DFT results

hafnium zirconium titanium nitride (Hf5ZrTiN7) (R3m) was studied in r²SCAN, where its DOS within ~0.4 eV of E_F equals 0.315 states/eV per atom. Within GGA-PBEsol, neutral Ti on the W site (Ti_{W}) in tungsten titanium oxide (WTiO4) (P-42_1m) (24-site supercell) is found to have a DOS within ~0.4 eV of E_F of 0.431 states/eV per atom. A substitutional S impurity at the Sb site (S_{Sb}) (next to 6 Au and 3 Ca) in Ca3Au3PSb2 (P-6) (16.7% S-doped) was studied in r²SCAN, where its DOS within ~0.4 eV of E_F equals 0.139 states/eV per atom. A substitutional Mo impurity at the Mn site (Mo_{Mn}) in manganese aluminium boride MAB phase (25% Mo-doped) was studied in AM05, where its DOS within ~0.4 eV of E_F equals 0.614 states/eV per atom, its spin polarisation of the electronic states near the Fermi level equals 16.60 %, its net magnetic moment of the simulation cell (spin only) equals 0.764 μB and its largest local spin magnetic moment μ_spin equals 0.454 μB.